PBEsol run on ordered GaP₀.₂₅As₀.₂₅Sb₀.₅ in No. 82 finished: K_0 = 63 GPa
LDA run on Ag2CuIn in P4/mmm finished: formation energy = 0.01 eV atom⁻¹
HSE06 run on LaBr₂Cl in No. 63 finished: formation energy = -2.40 eV atom⁻¹
rev-vdW-DF2 run on Au₆InSn in No. 225 finished: electronic density of states near the Fermi level (within about 0.2 eV) = 0.335 states/eV per atom
r²SCAN run on Ta₄NbMo in No. 38 finished: electronic density of states near the Fermi level (within about 0.4 eV) = 1.124 states/eV per atom, highest phonon frequency at q = 0 for the cell used in the calculation = 208.7 cm⁻¹, mixing energy relative to Nb₅Mo and Ta₅Mo in the Cmmm structure = -7.344 meV/atom
PBEsol run on Zr₃B₄ in No. 71 finished: formation energy = -0.89 eV atom⁻¹
r²SCAN run on ordered TiPtAgIn₀.₅Al₀.₅ in No. 115 finished: formation energy = -0.55 eV atom⁻¹
r²SCAN run on YRuIn₅ in No. 123 finished: ρ(300 K) = 19.2 micro-ohm cm
PBEsol run on HfNb₅Pd₂ in No. 71, (100)-plane biaxial strain: -2% finished: minimum optical phonon frequency ω_min at the Γ point (imaginary modes negative) = 77.80 cm⁻¹
HISS run on KBa2O6At in R-3 finished: calculated band-gap energy = 4.26 eV
r2SCAN+D3(BJ)-ATM run on Cs₆OPo₂ in No. 164 finished: formation energy = -1.19 eV atom⁻¹
r²SCAN run on rhombohedral nickel carbide, (0001)-plane biaxial strain: -1.2% finished: minimum optical phonon frequency ω_min at the Γ point (imaginary modes negative) = 135.7 cm⁻¹
HSE06 run on Ga3AlSbAs3 in Pmm2 (remark: doubtful) finished: average electron effective mass = 0.08 mₑ
TASK run on Al₆WO₁₂ in No. 148, pressure: 2 GPa finished: calculated band-gap energy = 4.01 eV
PET-OMat-S (machine-learned potential) run on ordered SnS₀.₄Te₀.₆ in No. 8 finished: atomic volume = 29.9 Å3/atom
PBEsol+D3(BJ)+SOC run on InAlPSb in P2221 finished: elastic Debye temperature θ_D = 280.2 K